Computed values

hexagonal Ga1 In2 Sn1 Ti12 in P6̄m2 by DFT-PBE (remark: doubtful: it includes the strain energy of another functional's geometry) → enthalpy of mixing ΔH_mix from the P6̄m2 end members Ti₆InGa and Ti₆InSn -1.093 meV atom⁻¹
tetragonal Ba1 Mo1 O8 Pb1 W1 in I4̄ by SCAN → average electron effective mass 1.96 m_0
trigonal Mo1 Nb3 Ta2 in P3̄m1 by DFT-PBEsol → formation energy from the elements -0.04 eV per atom
rhombohedral Al2 As5 Ga1 In2 in R3m by DFT-PBEsol → volume per atom 24.9 Å³ per atom
tetragonal B2 Te5(100) surface in I4/m, 7.6 Å thick film by DFT-HSE06 → calculated band gap E_g 1.53 eV
Cd2STe in P3m1, (11-20) surface, 8.6 Å film by DFT-PBEsol (remark: doubtful: it includes the strain energy of another functional's geometry) → surface formation energy 0.21 J/m²
HfVO4 in Pmn21 by mBJ → maximum spin magnetic moment on a single atom 0.920 Bohr magnetons
MoGeSi in I4mm by DFT-PBEsol (remark: doubtful: it includes the strain energy of another functional's geometry) → formation energy from the elements -0.39 eV per atom